Calculated properties

tetragonal BiOS₂Te (P4/nmm, tetragonal)
functional: MACE-MPA-0 (machine-learned potential)
elastic constant C44: 10.91 GPa
Poisson's ratio (Hill average): 0.343
longitudinal speed of sound in a polycrystal: 3.465 km/s
transverse speed of sound in a polycrystal: 1.695 km/s
elastic Debye temperature: 202.7 K

rhombohedral Fe₃Sb₂Ti₂ (R3m, rhombohedral)
functional: MACE-MPA-0 (machine-learned potential)
elastic constant C44: 74.26 GPa
Poisson's ratio (Hill average): 0.333
longitudinal speed of sound in a polycrystal: 6.020 km/s
transverse speed of sound in a polycrystal: 3.012 km/s
elastic Debye temperature: 408.3 K